Computed values

1. gallium arsenide, Os-on-Ga substitution (Os(Ga)), most stable geometry for each charge state: HSE06 (remark: the spin is unsure) trace of the relaxation volume tensor for q = -1, EF at the VBM -1.5 Å³, relaxation volume for q = -1, EF at the CBM -20.2 Å³, slope of defect formation energy vs. (001) biaxial tensile strain, charge state -1, Fermi level at VBM 8 meV/%, strain sensitivity of the defect formation energy under [110] uniaxial tensile stress, signed minimum over orientations (q = -1, Fermi level at VBM) -16 meV/%, formation energy change per unit tensile strain under [110] uniaxial stress, highest value over orientations, q = -1, EF at the valence band maximum 23 meV/%
2. cubic hafnium nitride (Fm-3m, No. 225), P interstitial (P(i)), most stable site: P substituting for N with the N atom pushed out, P with 1 N neighbours, N atoms relaxed off their lattice sites: r²SCAN (remark: rough, from a coarse k-mesh) defect relaxation volume 20.9 Å³
3. orthorhombic Ru2Si (Pnma, No. 62), pair made of a C interstitial and a missing Ru atom (C(i)–v(Ru)), vacancy on the 4c Ru site whose nearest neighbor is Si at 2.44 Å, in a hole beside the vacant site: r²SCAN (remark: only metastable, as the same atoms are lower as a pair) ΔV_rel, 192-site supercell 4.1 Å³, minimum interatomic distance between the defect atom and Si 1.84 angstrom, C defect to vacant-site-center distance 2.13 angstrom, net atomic charge of the C defect atom from Bader analysis -1.27 e
4. indium phosphide, pair made of a P-on-In antisite and a Se-on-P substitution (P(In)–Se(P)), most stable geometry for each charge state: DD-r2SCAN (remark: the pair may not be bound) trace of the relaxation volume tensor for q = +2, EF at the VBM 0.1 Å³, relaxation volume for q = +2, EF at the CBM 28.2 Å³, slope of defect formation energy vs. (001) biaxial tensile strain, charge state +2, Fermi level at VBM -1 meV/%, strain sensitivity of the defect formation energy under [110] uniaxial tensile stress, signed minimum over orientations (q = +2, Fermi level at VBM) -38 meV/%, formation energy change per unit tensile strain under [110] uniaxial stress, highest value over orientations, q = +2, EF at the valence band maximum 38 meV/%